Simulation summary

Calculations on AgIn2PSe2 (100) (I-4m2, No. 119) (8.4-Å-thick slab) with DFT (PBEsol) yield an electron affinity (EA) of 4.59 eV. Calculations on CaAg2SiSe4 (100) (I222, No. 23) (7.0-Å-thick slab) with rev-vdW-DF2 yield an electron affinity (EA) of 4.56 eV. Calculations on CaInBr3 (110) (Cmcm, No. 63) (8.0-Å-thick slab) with HLE17 yield an electron affinity (EA) of 3.43 eV. With r²SCAN+D3(BJ), we obtain for HfSn2SiO8 (001) (Immm, No. 71) (10.0-Å-thick slab) an electron affinity (EA) of 5.02 eV. Calculations on the (010) surface of Cs4RuO4 (C2/m) (9.9 Å film) with HSE06 hybrid DFT yield an electron affinity (EA) of 2.10 eV. With MS-PBEl, we obtain for the (010) surface of Ba2SiO2S2 (P21/m) (6.1 Å film) an electron affinity (EA) of 1.04 eV. With HSE06 hybrid DFT, we obtain for the (100) surface of MgCdSSe (Pmn21) (10.4 Å film) an electron affinity (EA) of 3.53 eV. With DFT (PBEsol), we obtain for a freestanding sheet of TaGaOCl4 (C2, No. 5) (3-layer stack) an electron affinity (EA) of 5.23 eV. With r²SCAN-L, we obtain for a freestanding sheet of ZrS2Br2 an electron affinity (EA) of 4.52 eV. Calculations on a freestanding sheet of GaSF (Pnnm, No. 58) (3-layer stack) with HISS yield an electron affinity (EA) of 4.47 eV. With r2SCAN meta-GGA, we obtain for YGaF6 (001) (Fm-3m, No. 225) (4.1-Å-thick slab) an electron affinity (EA) of 3.35 eV. Calculations on a freestanding sheet of aluminum oxychloride (Pca21, No. 29) (1-layer slab) with HSE06+D3 yield an electron affinity (EA) of 3.23 eV. With DFT-LDA, we obtain for a freestanding sheet of Ga2TeSe (C2/m, No. 12) (1-layer slab) an electron affinity (EA) of 4.33 eV. Calculations on a freestanding sheet of HfZr3Se8 (R-3m, No. 166) (2-layer stack) with rVV10 yield an electron affinity (EA) of 5.33 eV. With DFT-LDA, we obtain for a freestanding sheet of Sn3PtS8 (P2/m, No. 10) (1-layer slab) an electron affinity (EA) of 4.96 eV. With HISS, we obtain for cesium borohydride (001) (F-43m, No. 216) (7.2-Å-thick slab) an electron affinity (EA) of 0.64 eV. Calculations on K2PtH4 (100) (P42/mnm, No. 136) (11.1-Å-thick slab) with MS2 yield an electron affinity (EA) of 1.50 eV. Calculations on NaCoF3 (100) (Pnma, No. 62) (5.6-Å-thick slab) with PBEsol+U (remark: not the ground state) yield an electron affinity (EA) of 3.18 eV. Calculations on SrMg2Bi2 (110) (C2/m, No. 12) (9.0-Å-thick slab) with HISS yield an electron affinity (EA) of 3.42 eV. With HSE12s, we obtain for a sheet of ZrSnSe4 (Cmc21) (3 layers) an electron affinity (EA) of 4.10 eV. Calculations on Ba2AuN (11-20) (R3m, No. 160) (7.9-Å-thick slab) with BEEF-vdW yield an electron affinity (EA) of 2.26 eV. With BLYP, we obtain for a (0001) slab of germanium nitride (thickness: approx. 8 Å) an electron affinity (EA) of 5.02 eV. With HSE06@PBE, we obtain for a freestanding sheet of BiSbSe2Te (R3m, No. 160) (2-layer stack) an electron affinity (EA) of 4.56 eV. With r²SCAN+rVV10, we obtain for a (001)-oriented surface of Ruddlesden–Popper potassium tetrafluoronickelate(II) (6.5-Å-thick slab) (remark: not the ground state) an electron affinity (EA) of 1.75 eV.